DFT results

* gas-phase dissociative electron attachment e⁻ + SeCl(OMe) → SeCl + OCH3⁻: ωB97M-V//ωB97X-D3(BJ) (remark: not checked against measurements) thermochemical threshold at 0 K 0.79 eV
* gas-phase ion-pair formation e⁻ + AlMe(iBu) → AlMe⁺ + iBu⁻ + e⁻: B2GP-PLYP-D3(BJ)//ωB97X-D3(BJ) (remark: not checked against measurements) thermochemical threshold at 0 K 9.39 eV
* gas-phase reaction e + WO₂Cl₂ → WO₂Cl + Cl⁺ + 2e: ωB97M-V//ωB97X-D3(BJ) (remark: not checked against measurements) thermochemical threshold at 0 K 17.53 eV
* the gas-phase dissociative ionization e⁻ + CH2FCH2 → CH2FCH + H⁺ + 2 e⁻, parent molecule: 2-fluoroethyl radical: ωB97M-V//ωB97X-D3(BJ) (remark: not checked against measurements; a ground state's spin is unsure) thermochemical threshold at 0 K 18.10 eV